Computed values

Task: estimate the DD-r²SCANH result for NaH6PO6 (space group P212121) (at 7.5 GPa).
Answer: computed bandgap 10.73 eV

Task: estimate the HSE06+BSE result for YLuH2O2S2 (space group Pm) (remark: doubtful).
Answer: binding energy E<sub>bind</sub> of the lowest momentum-direct exciton 0.524 eV

Q: What does r²SCAN give for Y<sub>2</sub>Mn<sub>3</sub>NiSi<sub>4</sub> (space group P-4m2, No. 115) (remark: doubtful)?
A: The near-E<sub>F</sub> spin polarization is 6.52 %, the arithmetic mean of the Voigt and Reuss shear moduli is 81.35 GPa, the Hill-averaged Young's modulus is 199.7 GPa, the C<sub>11</sub> is 212.0 GPa, the C<sub>12</sub> is 83.23 GPa and the C<sub>13</sub> is 74.84 GPa.

Task: estimate the r²SCAN result for Hf<sub>4</sub>IrNi<sub>3</sub> (space group R-3m, No. 166).
Answer: density of electronic states g(E) within roughly 0.2 eV on either side of the Fermi level 0.867 states/eV per atom